Calculated properties

We ran GFN1-xTB (tight binding) on Ge9Si7 (Pmm2, No. 25) and found that its calculated energy gap between occupied and unoccupied states is 0.069 eV.

When a sheet of LaBrI2 (Cmcm) (2 layers) is calculated with rMS-RPBEl, the calculated electronic band gap is 2.77 eV.